Calculations on a surface N atom (bonded to 2 H, and to N of the adsorbate; accepting an H bond from N; 0.7 Å above the adsorbate-free surface's top heavy atom) beside reacted NH (turned into H3N2 (with NH2 from the slab, on Si)) on β-Si3N4 (0001) facet functionalized with NH2 at 6.0/nm² and NH at 6.0/nm² (adsorbate coverage of 0.67 per nm²) with r²SCAN on r²SCAN+rVV10 geometries (remark: other products may be lower) yield a ground-state partial charge on N from Bader analysis of -0.82 e and a Bader charge of N with the core hole (hole charge included) of -0.94 e.

With r²SCAN on r²SCAN+rVV10 geometries, we obtain for an N atom (bonded to 3 C, and to Al of the surface) of intact adsorbed NMe3 on bare NiAl(110) (coverage 1.08 per nm²) (remark: the hole is probably overscreened in this small cell) a Bader charge of N with the core hole (hole charge included) of -1.20 e and a number of electrons gained by the adsorbate on core-hole formation from Bader analysis, which overestimates the charge transfer of 0.28.